Au2Cu3, (001) film, about 15 Å thick by r²SCAN (remark: doubtful) -> workfunction 4.84 eV
K2CdSbH (P21/m), (010) surface, 9.6 Å film by HSE06 -> γ_surf 0.30 J/m2
rhombohedral CsLaSTe (R3m), V_{Cs}×, cell size N_atoms = 28 by r²SCAN -> average outward displacement of the defect's nearest neighbors 0.029 Å, largest displacement magnitude among host-lattice atoms 0.133 Å
tetragonal Sc3PdAg2(110) (P4/mmm), thickness t = 9.4 Å by vdW-DF-C09 -> workfunction 3.14 eV
cubic Ca3Ir4Sn4(100) (I-43m), thickness t = 8.0 Å by LDA (VWN) (remark: doubtful: it includes the strain energy of another functional's geometry) -> γ_surf 1.51 J/m2
monoclinic Ta2Nb4C3 (Cm), W_{Nb} (site 4 of 4), 1-in-12 replacement by r²SCAN+SOC -> DOS near EF (about ±0.4 eV) 0.321 states/eV per atom
Sc3In3Ga2N8 (P2/m), Mg substituting for Ga (site 2 of 2), 1 in 4 by r²SCAN+D3(BJ)-ATM -> calculated largest eigenvalue gap in the neighborhood of the Fermi level 1.820 eV, calculated occupied-unoccupied gap 0.000 eV
hexagonal NbRu3(0001) (P63/mmc), thickness t = 6.5 Å by rev-vdW-DF2 -> DOS near EF (about ±0.2 eV) 1.208 states/eV per atom
orthorhombic silver thiophosphate (Ag3PS4) (Pmn21), I_{S} (site 2 of 3), 1-in-16 replacement by r²SCAN -> total spin moment per cell 1 μB, largest single-site spin moment (m_max) 0.215 μB
orthorhombic PdZn5 (Amm2) by PBEsol -> compression modulus 113 GPa
cubic TiVRhGa(110) (F-43m), thickness t = 6.5 Å by HSE06 -> calculated E_gap 0.00 eV
tetragonal Mg2CdHgTe4 (I-4) by sX-LDA -> calculated largest eigenvalue gap in the neighborhood of the Fermi level 1.525 eV, calculated occupied-unoccupied gap 1.525 eV
tetragonal In2Se5(100) (I4/m), thickness t = 7.3 Å by r²SCAN -> electron affinity (EA) 4.09 eV
double perovskite Sr2CoNbO6 (Fm-3m), V_{Sr}×, cell size N_atoms = 40 by r²SCAN (remark: doubtful) -> total spin moment per cell 18 μB
trigonal BaIrPtO6 (P312) by PBEsol -> volume 15.1 Å³/atom
hexagonal gallium telluride (P63/mmc) by rVV10 -> a 4.162 Å, c lattice constant 16.89 Å [measured: a = 4.02, c = 16.71 Å (hexagonal, layered)]